Calculated properties

| Formula | Symmetry | System | experimental value | Functional | Remark | Result |
|---|---|---|---|---|---|---|
| defect chalcopyrite ZnGa₂Se₄ | I4̄, no. 82 | (001)-plane biaxial strain: +3%, cell clamped out of plane | - | DFT (LDA) | - | orientationally averaged effective hole mass (harmonic average) 0.277 m0; ΔE vs. the undeformed cell 12.40 meV/atom; average in-plane normal stress (+ tensile, − compressive) 2.687 GPa |
| CsAsCl4 | Cmmm | - | - | DFT (r2SCAN) | doubtful | orientationally averaged effective hole mass (harmonic average) 1.971 m0 |
| 27R-SiC | - | uniaxial [112̄0] strain of +1.6%, laterally clamped | unstrained SiC (alpha, wurtzite, P63mc): hole mass 1 m_e (300 K) | GFN1-xTB (tight binding) | - | orientationally averaged effective hole mass (harmonic average) 0.861 m0 |
| Be₂YN₂Cl | P6̄m2, no. 187 | (0001)-plane biaxial strain: +1.6%, cell clamped out of plane | - | DFT (PBEsol) | doubtful | orientationally averaged effective hole mass (harmonic average) 1.385 m0 |